Calculated properties

r2SCAN molecular dynamics predicts that one impact of a neutral 50 eV Ar atom on initially bare Cu(111), after adding 9.1 Cl per nm² (incident along the normal, aimed at a point 0.1 Å from the middle of the widest gap between the top atoms, on a line that passes 0.09 Å from Cu 0.5 Å below the top and 1.39 Å from Cu 2.5 Å below the top, slab at 0 K, depths below the host's highest atom, negative above it) (remark: the pseudopotentials make the closest collision's repulsion too high; one trajectory, not a mean) has a projectile KE after 31.4 fs of 4.19 eV, a projectile KE after 45.6 fs of 4.73 eV, a projectile KE after 59.4 fs of 4.90 eV, a projectile KE after 72.6 fs of 5.11 eV, a projectile KE after 85.7 fs of 5.22 eV and a projectile KE after 98.6 fs of 5.23 eV.